* Ge, In substitutional adjacent to an As substitutional (In(Ge)–As(Ge)), at the measured lattice, charge 0, atom: As with 3 Ge at 2.46 Å and 1 In at 2.62 Å, part of the defect: r2SCAN ΔSCF (remark: such values missed their lab check; one k-point can split like atoms by about 0.3 eV) ΔEB(As 3d) relative to As_Ge (q = +1) -0.56 eV, As 3d initial-state CLS vs. As_Ge (q = +1) -0.62 eV, final-state contribution to the As 3d core-level shift relative to As on the Ge site in charge state +1 0.06 eV
* As-terminated In0.5Ga0.5As(001)/Al2O3 heterostructure, As atom (bonded to 1 Ga at 2.45 Å, 1 Al at 2.66 Å and 1 In at 2.67 Å; 1.6 Å from the defect's centre; 0.7 Å into the In0.5Ga0.5As from the interface) at an As dangling bond (backed by one Al, one Ga and one In) with added F (charge -1; spin moment 1 μB; 0.3 Å into the In0.5Ga0.5As from the interface) in a stack: PBEsol ΔSCF on HSE06 geometries (remark: atoms' shifts narrowly missed their lab check; one small model of the interface; the alloy is an ordered stand-in; the mean of any spin-split line; the passivant doesn't stay bonded at the defect; the defect has rebonded away from its first site) change in the same atom's As 3d binding energy on introducing the defect -1.31 eV